crystal & symmetry & case & theory & remark & result \\
\hline
bare Cu(111) & - & tricarbonyl(trimethylenemethane)ruthenium adsorbed on a full inhibitor layer of benzotriazole (bound by benzotriazole → C6H4N3* + ½ H2; 4.7 per nm²), less one molecule per cell,, 1.48 nm² cell, gas at 10 Pa & transition-state theory on rev-vdW-DF2//r2SCAN+rVV10 & not checked against measurements; with estimated vibrations & lg θeq for molecular adsorption at 250 °C, with no reactions considered -9.9 \\
one Mn atom on free-standing monolayer 1H-WSe2 with O in place of one Se of the upper face & - & where it lands from below & r2SCAN+rVV10 & this method missed its lab check & height above the mid-plane of the sheet -3.44 Å \\
α-quartz silica & - & As dopant on an O site, most stable geometry for each charge state & DFT-HSE06 & the spin is unsure; not checked against measurements & ε(+/0) − Ev 2.51 eV; pressure coefficient of ε(+1/0) − EV 91 meV/GPa; pressure coefficient of the (+1/0) transition level relative to the conduction band, as depth below the CBM 14 meV/GPa \\
Ag (silver) & #225 & freestanding 2.04-nm-diameter nanowire oriented along the [110] direction, longitudinal transport at 300 K, 55 atoms per period & DFT-r2SCAN & not checked against measurements; the k-mesh may miscount a channel & G_ball (ΔEF = -0.2 eV) 37.3 G₀; G_ball (ΔEF = -0.1 eV) 38.4 G₀; G_ball (ΔEF = +0.1 eV) 36.6 G₀; G_ball (ΔEF = +0.2 eV) 35.8 G₀ \\
wurtzite GaN & P63mc & As on Ga's site, neutral & DFT-PBEsol & - & on-site force constant of As along the softest direction 14.8 eV/Å²; on-site force constant of As along the intermediate principal axis 14.8 eV/Å²; on-site spring constant k_max of arsenic in the direction of greatest stiffness 17.9 eV/Å² \\
ZnTe (zinc telluride) & #216 & interstitial-type Frank partial dislocation, partial with b = 1/3⟨111⟩ bounding a (111) stacking fault, ξ ∥ ⟨110⟩, lowest-energy core of those found, dipole supercell with cores 22 Å apart & DFT-r2SCAN & not checked against measurements & mean core energy of the Te and Zn cores for a core radius of one Burgers vector 0.626 eV/Å; average line energy of the Te- and Zn-terminated dislocation cores, sum of core, elastic strain and fault terms 0.773 eV/Å; pre-logarithmic factor of the dislocation elastic energy 0.228 eV/Å; mean dislocation formation volume per unit length for the Te and Zn cores 1.1 Å³/Å \\
freestanding (100)-oriented film of rocksalt MgO (Fm-3m, 5 cation layers thick) & - & pristine surface & r2SCAN+rVV10 & not checked against measurements & surface energy γ (mean of both faces) 1.28 J/m2; energy relative to the bulk rock salt (Fm-3m) phase 280.5 meV per cation; absolute electrostatic potential energy difference between the vacuum regions on either side of the slab 0.00 eV \\
gas-phase reaction OCHNCO → NHCO + CO & - & - & r2SCAN-D4//PBE0-D3(BJ) & not checked against measurements & molar enthalpy of reaction at 298 K 28.7 kJ mol⁻¹ \\
alpha-Al2O3 & R-3c & N on O's site next to interstitial H, charge +1, spin 1/2, about C1 symmetry, nucleus: Al with 5 O at 1.83 to 1.94 Å, 1 N at 1.93 Å and 1 H at 2.06 Å, 1.93 Å from the atom with the most spin & DD-PBE0 on HSE06 geometries & - & ²⁷Al nuclear quadrupole coupling constant (NQCC) -3.86 MHz; Voronoi atomic spin population ρ 0.000 electrons \\
reduced-density amorphous InGaZnO4 (ρ = 4.75 g cm⁻³) & - & In atom (bonded to 5 O at 2.06 to 2.19 Å), quenched, defect-free, sample ID 4 & HSE06 on r2SCAN geometries & such values missed their lab check, which had only other elements; a learned potential made the glass & ¹¹⁵In quadrupolar coupling constant C_Q 296 MHz \\
ScSn2 & #141 & cell and coordinates from the r²SCAN meta-GGA & DFT-PBEsol & - & ρλ along the a axis at constant λ 13.3 ×10⁻¹⁶ Ω m²; ρ₀λ product along c (constant mean free path approximation) 33.5 ×10⁻¹⁶ Ω m²; ρλ (constant λ, from direction-averaged σ) 16.6 ×10⁻¹⁶ Ω m² \\
rock salt-type AlN:Zn,V (25% Zn, 12.5% V, relative to all cations) & - & zero pressure, one Al30Zn12V6N48 SQS & r2SCAN+rVV10 & - & cell volume divided by the number of cation sites 17.58 Å^3 \\